Calculated properties

the study of adsorption in HSE06 (starting from r2SCAN+rVV10's structures) gives the (110) surface of CuIn5S8 [F-43m] an adsorption energy of CO by HSE06 of -0.53 eV.